First-principles data

[PET-OMat-S (machine-learned potential)] Hf4C2N [F222]: ΔH_mix relative to Hf4N3 (I4/mmm) and Hf4C3 (I4/mmm) = -24.23 meV per atom